First-principles data

hybrid DFT (HSE06) gives cubic Sr3SnS4 (space group #221) a calculated band gap Eg of 0.83 eV.

PBE0 gives orthorhombic Ag2CdSnS4 (space group #40) (same cell size and shape as Ag2ZnSnS4) a calculated band gap Eg of 1.87 eV.

HSE12s gives tetragonal AgSe (space group #87) a calculated band gap Eg of 0.00 eV.

optB88-vdW predicts that orthorhombic TiNbPtSi3 (space group #38) has a calculated band gap Eg of 0.00 eV.

PBE0 gives monoclinic AuTlCl4 (space group #12) (same cell size and shape as AuTlBr4) a calculated band gap Eg of 3.56 eV.

DFT (r2SCAN) predicts that orthorhombic Ti6Co5Ir (space group #71) (under uniaxial strain of -2% in the [010] direction) has a calculated band gap Eg of 0.00 eV.

TPSSh gives orthorhombic Mg2Cd3SeSTe3 (space group #20) a calculated band gap Eg of 1.95 eV.

TPSS gives rhombohedral tin ditelluride (space group #166) a calculated band gap Eg of 0.00 eV.

PBEsol+DMFT gives tetragonal AgCo2SbTe4 (space group #121) a calculated band gap Eg of 0.00 eV.

DFT (PBEsol) predicts that rhombohedral LiLa2FeO6 (space group #148) ((11-20)-plane biaxial strain: -3%) (remark: not the ground state; doubtful: two programs disagree under PBEsol) has a calculated band gap Eg of 0.36 eV.

hybrid DFT (HSE06) predicts that hexagonal HfNi6Ge6 (space group #191) (+1.5% (0001) biaxial strain, out-of-plane dimension fixed) has a calculated band gap Eg of 0.00 eV.

vdW-DF-C09 gives tetragonal ordered Cs0.5K1.5S (space group #115) a calculated band gap Eg of 1.92 eV.